Q: What does r²SCAN give for orthorhombic MgTi₃N (Cmcm)?
A: The shear modulus is 56.5 GPa, the Young's modulus is 144 GPa, the Poisson ratio is 0.27, the density is 4.01 g/cm³, the hydrostatic bulk modulus is 95.8 GPa and the universal anisotropy index is 2.1.

Q: What does r²SCAN give for monoclinic Sc₅TiP₆ (C2/m)?
A: The shear modulus is 74.5 GPa, the Young's modulus is 182 GPa, the Poisson ratio is 0.22, the density is 3.50 g/cm³, the hydrostatic bulk modulus is 109 GPa and the universal anisotropy index is 0.35.

Task: estimate the r²SCAN result for Sc6BTe5 (C2/m).
Answer: shear modulus 37.5 GPa, Young's modulus 93.2 GPa, Poisson ratio 0.24, density 5.27 g/cm³, hydrostatic bulk modulus 60.0 GPa and universal anisotropy index 0.05

Q: What does r²SCAN give for orthorhombic Zr₄Ga₃Ge (Pmm2)?
A: The shear modulus is 80.2 GPa, the Young's modulus is 199 GPa, the Poisson ratio is 0.24, the density is 7.04 g/cm³, the hydrostatic bulk modulus is 126 GPa and the universal anisotropy index is 0.76.

Q: What does r2SCAN+rVV10 give for Y4PtAsTe2 (P2/m)?
A: The shear modulus is 35.6 GPa, the Young's modulus is 91.5 GPa, the Poisson ratio is 0.28, the density is 6.80 g/cm³, the hydrostatic bulk modulus is 70.4 GPa and the universal anisotropy index is 0.99.

Q: What does r²SCAN give for tetragonal Ag₄Sb (I4/m)?
A: The shear modulus is 18.2 GPa, the Young's modulus is 51.1 GPa, the Poisson ratio is 0.40, the density is 9.67 g/cm³, the hydrostatic bulk modulus is 87.5 GPa and the universal anisotropy index is 1.0.

Task: estimate the r2SCAN+rVV10 result for hexagonal Rb₂Te (P6₃/mmc).
Answer: shear modulus 8.0 GPa, Young's modulus 20.6 GPa, Poisson ratio 0.29, density 4.00 g/cm³, hydrostatic bulk modulus 15.4 GPa and universal anisotropy index 0.73
Measurements on Rb2Te (phase not stated) find a density of 3.62 g/cm³ (pycnometric).

Task: estimate the r²SCAN result for rhombohedral YSc₂MgPt₄ (R3̄m).
Answer: shear modulus 34.9 GPa, Young's modulus 95.1 GPa, Poisson ratio 0.36, density 11.2 g/cm³, hydrostatic bulk modulus 107 GPa and universal anisotropy index 1.3

Task: estimate the r²SCAN result for orthorhombic MoPt₃Si₄ (Pnma).
Answer: shear modulus 96.7 GPa, Young's modulus 250 GPa, Poisson ratio 0.30, density 11.1 g/cm³, hydrostatic bulk modulus 204 GPa and universal anisotropy index 0.28

Task: estimate the r²SCAN result for SrPd4In6 (I-42m).
Answer: shear modulus 31.9 GPa, Young's modulus 84.7 GPa, Poisson ratio 0.33, density 8.06 g/cm³, hydrostatic bulk modulus 82.7 GPa and universal anisotropy index 0.24

Task: estimate the r²SCAN result for Y4AlGe3 (Pmm2).
Answer: shear modulus 57.8 GPa, Young's modulus 140 GPa, Poisson ratio 0.21, density 5.36 g/cm³, hydrostatic bulk modulus 81.2 GPa and universal anisotropy index 0.49

Q: What does r²SCAN give for cubic V₆PtAu (Pm3̄)?
A: The shear modulus is 101 GPa, the Young's modulus is 255 GPa, the Poisson ratio is 0.27, the density is 10.2 g/cm³, the hydrostatic bulk modulus is 183 GPa and the universal anisotropy index is 0.41.

Q: What does r²SCAN give for tetragonal VNi₄Zn₃ (P4/mmm)?
A: The shear modulus is 76.8 GPa, the Young's modulus is 202 GPa, the Poisson ratio is 0.32, the density is 8.64 g/cm³, the hydrostatic bulk modulus is 182 GPa and the universal anisotropy index is 1.5.

Q: What does r2SCAN+U give for triclinic Bi₄CoFe₃O₁₂ (P1)?
A: The shear modulus is 45.2 GPa, the Young's modulus is 119 GPa, the Poisson ratio is 0.32, the density is 8.37 g/cm³, the hydrostatic bulk modulus is 106 GPa and the universal anisotropy index is 1.9.

Q: What does r²SCAN give for orthorhombic NbSnSb (Fmmm)?
A: The shear modulus is 73.9 GPa, the Young's modulus is 182 GPa, the Poisson ratio is 0.23, the density is 8.34 g/cm³, the hydrostatic bulk modulus is 113 GPa and the universal anisotropy index is 0.05.

Q: What does r²SCAN give for orthorhombic YAgO₃ (Pbcm)?
A: The shear modulus is 46.7 GPa, the Young's modulus is 124 GPa, the Poisson ratio is 0.33, the density is 6.16 g/cm³, the hydrostatic bulk modulus is 114 GPa and the universal anisotropy index is 2.4.